First-principles data

DD-PBE0 on HSE06 geometries gives N on P's site next to O on P's site in zinc-blende GaP in F-43m (charge 0, spin 1/2, about Cs symmetry, nucleus: Ga with 1 N at 2.05 Å and 2 P at 2.43 Å, with the most spin) (remark: the isotropic part lacks core polarization) a ⁶⁹Ga isotropic hyperfine coupling of 2147 MHz and a ⁶⁹Ga anisotropic hyperfine parameter b (A∥ = a + 2b) of 71.0 MHz. DFT-r2SCAN gives a Ge dangling bond (backed by two Si and one Ge) with added OH near the interface of SiO2 on relaxed Si0.25Ge0.75(001) (0.9 Å into the Si0.25Ge0.75 from interface 1) (remark: one site in one model; this method missed its lab check) an O–H separation at charge state 0 of 0.963 Å, a harmonic O-H stretch wavenumber, charge state 0 of 3794 cm-1, an anharmonic O-H stretch wavenumber, charge state 0 of 3626 cm-1, a harmonic ω(O-D) at charge state 0 of 2762 cm-1 and an anharmonic O-D stretching frequency, charge state 0 of 2672 cm-1. r²SCAN+rVV10//rev-vdW-DF2 predicts that the elementary step SiHI₂* → SiHI* + I* at the Si/Ti-terminated (0001) surface of Ti₅Si₃ (remark: the same calculation in rev-vdW-DF2 missed its lab check; run without spin, with rev-vdW-DF2's change with spin added; the program warned about an electronic state; further bonds break past the saddle) has an activation energy (Ea) relative to the adsorbed reactant state of 0.82 eV. DFT-r2SCAN predicts that an interstitial carbon atom paired with a substitutional phosphorus atom on the ruthenium site in ruthenium in P6₃/mmc, no. 194 (96-site supercell, pair distance 1.74 Å, no shared host neighbors, C coordinated to 4 Ru) has a change in total relaxation volume on association of the two defects of -1.0 Å3, a maximum host-atom displacement of 0.16 Å, a Bader charge on C of -1.18 e, a shortest C-Ru interatomic distance of 2.04 Å, a Bader charge on P of 0.51 e and a shortest P-Ru interatomic distance of 2.24 Å. r²SCAN+rVV10 gives a surface Co atom (bonded to 9 Co, and to Hf of the adsorbate; 0.1 Å below the adsorbate-free surface's top heavy atom; one of 2 alike) beside intact adsorbed HfF4 on bare (0001)-oriented cobalt surface (surface coverage 1.19 nm⁻²) a smallest bonded Co–Co distance of 2.35 Å, a length of the longest cobalt–cobalt bond of 2.49 Å and a distance from surface Co to the bonded Hf atom of the adsorbate of 2.93 Å. DFT-r2SCAN predicts that the (Y_In + Va_In) complex in zinc-blende indium phosphide in F4̄3m, no. 216 (at the lowest point of the migration energy curve) (remark: a rival form or path lies close; this method missed its lab check) has a lowest principal value of the defect elastic dipole, q = -3, Fermi energy at the valence-band maximum (expansion positive) of -5.5 eV, an intermediate principal value of the force dipole tensor (elastic dipole, positive for dilation of the crystal) in the -3 charge state, EF at the valence band top of -3.7 eV and a largest principal value of the elastic dipole tensor in charge state -3 with the Fermi level at the VBM (positive for lattice expansion) of -3.5 eV. r²SCAN+rVV10 predicts that the reaction Si-O + CH3OH → Si-OCH3 + H-O of one molecule with one Si-O bond in BPSG dielectric containing three boron and two phosphorus atoms per 14 silicon atoms (represented by Si₂₈B₆P₄O₇₅) (at one 1.66 Å bond picked for a low transition state, with the attacked Si bonded to 4 O, and the leaving O to 1 P and 1 Si at an angle of 123° to the bond, before the molecule comes) (remark: the glass is a bond-switching model) has a QTAIM charge of the attacked Si center of 3.26 e and a Bader effective charge of the departing O atom of -1.59 e. B3LYP-D4/C-PCM predicts that the first transition state in cleaving the Zr-O bond of a ZrF₃-OZr(OH)₃ cluster (model of ZrO₂) with H₂O₂ in water, keeping the O-O bond of H₂O₂ (3 further explicit waters, etchant at 1 mol/L, a path on which the metal first binds the new group; at this point: Zr-O forms) has a magnitude of the imaginary frequency ν‡ of 109 cm-1 and an angle between the forming bond and the leaving-group bond of 70 deg.